Computed values

With HSE06, we obtain for the Nb_i defect in silicon (Si) (charge +1, spin 1, about C3v symmetry, nucleus: Si with 4 Si at 2.35 to 2.36 Å, 4.52 Å from the atom with the most spin, mean of 3 alike) (remark: sensitive to the k-mesh; the isotropic part lacks core polarization) an isotropic HFCC of ²⁹Si of 4.66 MHz and a b(²⁹Si) (A∥ = a + 2b) of 0.28 MHz.